With r2SCAN-D4/SMD//B3LYP-D4, we obtain for the aqueous Si(OH)₂F-OSiH₃ + HF reaction (Si–O cleavage, SiO₂ cluster model) (microsolvated with 1 extra explicit H₂O, c(etchant) = 1 mol L⁻¹, associative mechanism, an alternative to the lowest path found) (remark: this method missed its lab check; a structure keeps a stray imaginary mode) a ΔG‡(25 °C, largest rise from reactants or any earlier minimum) of 53.0 kJ/mol. Calculations on the reaction Si-H* + SiH3Me → Si-SiH2Me* + H2 (ligand exchange on a hydrogen-ended surface) on Si(100)-(2×1), with one H on each dimer atom (1.18 nm² cell) with RPBE//r2SCAN+rVV10 (remark: not checked against measurements; a state may be no true minimum) yield a ΔE (separated reactants → adsorbed products, before desorption) of 0.24 eV and a gaseous product desorption energy of -0.13 eV. Calculations on the reaction O-H* + InMe2(dmp) → O-InMe(dmp)* + CH4 (first ligand exchange; dmp = 3-dimethylaminopropyl) on hydroxylated wurtzite ZnO(0001) surface with a bridging OH density of 5.6 nm⁻² (surface supercell of 1.08 nm²) with transition-state theory on ωB97M-V//r2SCAN+rVV10 (remark: r2SCAN+rVV10 missed its lab check on barriers; the polar slab has an unscreened field) yield a log₁₀ of the first-order rate constant for crossing the barrier from an intermediate, in s⁻¹, at 100 °C of -1.0, a log₁₀ of the first-order rate constant for crossing the barrier from an intermediate, in s⁻¹, at 200 °C of 1.9, a log₁₀ of the first-order rate constant for crossing the barrier from an intermediate, in s⁻¹, at 300 °C of 3.8 and a log₁₀ of the first-order rate constant for crossing the barrier from an intermediate, in s⁻¹, at 400 °C of 5.2. Calculations on CCHCHC(C)C on O-precovered Ir(211) (3.7 O/nm²) (A = 1.09 nm²) with optB88-vdW//rev-vdW-DF2 (remark: the same calculation in rev-vdW-DF2 missed its lab check on clean surfaces) yield a formation energy ΔE_f with respect to gaseous CH₄ and H₂ of 8.14 eV and an adsorption energy difference from the bare surface (positive if weaker) of 1.54 eV.